Simulation summary

PBEsol ΔSCF on r2SCAN+rVV10 geometries run on clean GaAs(110), surface As atom (bonded to 2 Ga, and to O of the adsorbate; 0.1 Å above the adsorbate-free surface's top heavy atom) beside reacted H2O2 (split into H2O (on Ga) and O (on As and Ga)), coverage 0.74 per nm² (remark: its lab check passed, but had no case like this; its calibration, in a metal, may not carry over; other products may be lower) finished: BE(As 3d5/2) relative to E_vac of the surface prior to adsorption (single-line experimental calibration) = 46.24 eV